formula, symmetry, system, method, remark, result
Zr6N5, "C2/m, monoclinic", -, HISS, -, density of states N(E) averaged over approximately E_F ± 0.4 eV 0.309 states/eV per atom
Co2Pt, "P-3m1, trigonal", "Cu_Pt, 11.1% Cu substitution", DFT-PBEsol, -, density of states N(E) averaged over approximately E_F ± 0.4 eV 0.953 states/eV per atom; spin polarisation near the Fermi level -60.16 %; total magnetization of the cell 33.58 μB; highest spin magnetic moment among all atomic sites 1.846 μB
Fe2Al3Si, "Fd-3m, cubic", "Sb_Fe, on 1 of 8 sublattice sites", rMS-RPBEl, "doubtful: the average over energy may be far from the value at the Fermi level itself, and can even change the other way", density of states N(E) averaged over approximately E_F ± 0.4 eV 0.453 states/eV per atom
W3SnS4Se4, Pm, -, HISS, -, density of states N(E) averaged over approximately E_F ± 0.4 eV 0.149 states/eV per atom
ZrPd9Au2, "P4/mmm, tetragonal", -, DFT-r2SCAN, -, density of states N(E) averaged over approximately E_F ± 0.4 eV 0.815 states/eV per atom
2H-NbS2, -, "P_S, 25% P substitution", TM, -, density of states N(E) averaged over approximately E_F ± 0.4 eV 0.500 states/eV per atom
Hf5Ge3, "P63/mcm, hexagonal", -, DFT-PBEsol, -, density of states N(E) averaged over approximately E_F ± 0.4 eV 0.495 states/eV per atom
CaYSeS, R3m, -, vdW-DF2, -, density of states N(E) averaged over approximately E_F ± 0.4 eV 0.376 states/eV per atom
Fe13Si3, Pm-3m, -, DFT-PBEsol, -, density of states N(E) averaged over approximately E_F ± 0.4 eV 0.948 states/eV per atom; spin polarisation near the Fermi level 17.80 %; highest spin magnetic moment among all atomic sites 2.445 μB
Pd5Au2Ag, "Pbam, orthorhombic", -, r²SCAN+SOC, -, density of states N(E) averaged over approximately E_F ± 0.4 eV 1.011 states/eV per atom
LaHfNbN3, P21/m, -, DFT-r2SCAN, -, density of states N(E) averaged over approximately E_F ± 0.4 eV 0.315 states/eV per atom
Ti5Nb4, "Fmmm, orthorhombic", -, MS-B86bl, -, density of states N(E) averaged over approximately E_F ± 0.4 eV 1.633 states/eV per atom
BaPt2Al2, P4/nmm, "neutral Al-on-Pt antisite (5-fold site), 30-atom cell", DFT-r2SCAN, -, density of states N(E) averaged over approximately E_F ± 0.4 eV 0.522 states/eV per atom
TiNb2Pt, "P42/mmc, tetragonal", "Sc_Ti, on 1 of 8 sublattice sites", DFT-r2SCAN, -, density of states N(E) averaged over approximately E_F ± 0.4 eV 0.791 states/eV per atom
Na2TiNi2S4, "P-1, triclinic", -, DFT-r2SCAN, -, density of states N(E) averaged over approximately E_F ± 0.4 eV 0.603 states/eV per atom
NbWGeSi3, P4mm, "neutral N interstitial, 24-atom cell", MS-PBEl, -, density of states N(E) averaged over approximately E_F ± 0.4 eV 0.319 states/eV per atom